Simulation summary

ωB97X-D3(BJ) run on gaseous PH2(NCO), name: (isocyanato)phosphine finished: stockholder (Hirshfeld) charge on P = 0.18 e, net charge on each H atom from Hirshfeld population analysis = 0.00 e, Hirshfeld charge on the isocyanato ligand = -0.18 e
ωB97X-D3(BJ) run on gaseous POBr3, name: tribromooxophosphorus finished: stockholder (Hirshfeld) charge on P = 0.34 e, stockholder (Hirshfeld) charge on O = -0.36 e, net charge on each Br atom from Hirshfeld population analysis = 0.01 e
ωB97X-D3(BJ) run on gaseous PCl2(NHtBu), name: (tert-butylamino)dichlorophosphine finished: stockholder (Hirshfeld) charge on P = 0.23 e, algebraically smallest Hirshfeld charge of an individual chlorine atom = -0.16 e, most positive chlorine Hirshfeld atomic charge = -0.10 e, Hirshfeld charge on the tert-butylamido ligand = 0.04 e
ωB97X-D3(BJ) run on gaseous PO2⁺, singlet, cation of: phosphorus dioxide finished: stockholder (Hirshfeld) charge on P = 1.11 e, net charge on each O atom from Hirshfeld population analysis = -0.06 e
ωB97X-D3(BJ) run on gaseous PHBr⁻, singlet, anion of: bromohydridophosphorus finished: stockholder (Hirshfeld) charge on P = -0.55 e, stockholder (Hirshfeld) charge on H = -0.08 e, stockholder (Hirshfeld) charge on Br = -0.37 e
ωB97X-D3(BJ) run on gaseous PI2⁻, singlet, anion of: phosphorus diiodide finished: stockholder (Hirshfeld) charge on P = -0.38 e, net charge on each I atom from Hirshfeld population analysis = -0.31 e
ωB97X-D3(BJ) run on gaseous PF2⁺, singlet, cation of: phosphorus difluoride finished: stockholder (Hirshfeld) charge on P = 0.94 e, net charge on each F atom from Hirshfeld population analysis = 0.03 e
ωB97X-D3(BJ) run on gaseous P(OEt)2, name: diethoxophosphorus finished: stockholder (Hirshfeld) charge on P = 0.18 e, Hirshfeld charge on each ethoxo ligand = -0.09 e, Hirshfeld spin density on P = 0.78, Hirshfeld spin population on each ethoxo ligand = 0.11
ωB97X-D3(BJ) run on gaseous PFCl⁺, singlet, cation of: chlorofluorophosphorus finished: stockholder (Hirshfeld) charge on P = 0.74 e, stockholder (Hirshfeld) charge on F = 0.00 e, stockholder (Hirshfeld) charge on Cl = 0.25 e
ωB97X-D3(BJ) run on gaseous P(OH), name: hydroxophosphorus finished: stockholder (Hirshfeld) charge on P = 0.06 e, net Hirshfeld charge of the hydroxide ligand = -0.06 e, Hirshfeld spin density on P = 1.76, unpaired spin population on the hydroxyl ligand from Hirshfeld analysis = 0.24